{"compound": "InSc₂BN₄", "space_group": "Cm", "system": "(010) plane strained biaxially by -1.5%", "method": "DFT-r2SCAN", "hole eff. mass (directional harmonic avg.) [m_0]": 1.275}